Computed values

monoclinic WZnTmNaO6 (space group P21) by r²SCANh => heat of formation -2.64 eV per atom
trigonal Hf2B (space group P-3m1) by r2SCAN meta-GGA => heat of formation -0.49 eV per atom